Computed values

TiSiC2 (P3m1), +1.5% biaxial strain in the (0001) plane / HSE / calculated direct band gap: 2.257 eV